Simulation summary

When a neutral Ag vacancy (next to 9 Ag and 3 Se) in Ag5Se in P-62m (36-atom cell, Ag-rich) is calculated with LDA (remark: doubtful: it includes the strain energy of another functional's geometry), the defect formation energy is 0.59 eV.

When the Ga_Rh⁰ defect (5-fold site) in tetragonal Y2Rh3GaGe4 in P-4m2, #115 (30-atom supercell, elemental reference states) is calculated with MACE-MPA-0 (machine-learned potential), the defect formation energy is 1.16 eV.

We ran WC on the V_Sc⁰ defect (site 3 of 4) in monoclinic Sc4HfTiO10 in Cm, #8 (48-atom supercell, elemental reference states) (remark: doubtful: it includes the strain energy of another functional's geometry) and found that its defect formation energy is 14.40 eV.

We ran LDA on the V_Si⁰ defect (site 1 of 9) in monoclinic Ge7Si9 in Cm, #8 (supercell size: 48 atoms, chemical potential limit: Si-rich) (remark: doubtful: it includes the strain energy of another functional's geometry) and found that its defect formation energy is 3.15 eV.

We ran LAK on the v_Al⁰ defect in rhombohedral Zr2V3Al in R-3m, #166 (24-atom supercell, elemental reference states) (remark: doubtful: it includes the strain energy of another functional's geometry) and found that its defect formation energy is 3.84 eV.

When the V_Au⁰ defect (next to 2 Au and 6 Sn) in trigonal AuCuSn2 in P-3m1, #164 (36-atom supercell, elemental reference states) is calculated with r2SCAN, the defect formation energy is 0.51 eV.

We ran PBEsol on the V_C⁰ defect in orthorhombic Hf3NbCN2 in Imm2, #44 (35-atom supercell, elemental reference states) and found that its defect formation energy is 1.08 eV.

When the V_Sb⁰ defect (9-fold site) in monoclinic Cs3KAg2Sb2 in Pm, #6 (32-atom supercell, elemental reference states) is calculated with r²SCAN+D3(BJ)-ATM, the defect formation energy is 3.05 eV.

We ran r2SCAN on the Ti_Rh⁰ defect in tetragonal Ti2CrRh in P4/mmm, #123 (32-atom supercell, elemental reference states) and found that its defect formation energy is 2.30 eV.

We ran mBEEF on the v_V⁰ defect in orthorhombic VW2Si6 in C222, #21 (36-atom supercell, elemental reference states) (remark: doubtful: it includes the strain energy of another functional's geometry) and found that its defect formation energy is 3.04 eV.

We ran HSE06 on the C_i⁰ defect in tetragonal Zr4NiGe in I422, #97 (24-atom supercell, elemental reference states) (remark: doubtful: it includes the strain energy of another functional's geometry) and found that its defect formation energy is -0.50 eV.

When the Sn_i⁰ defect in monoclinic Sn3Si4 in C2/m, #12 (supercell size: 42 atoms, chemical potential limit: Si-rich) is calculated with vdW-DF-cx (remark: doubtful: it includes the strain energy of another functional's geometry), the defect formation energy is 1.96 eV.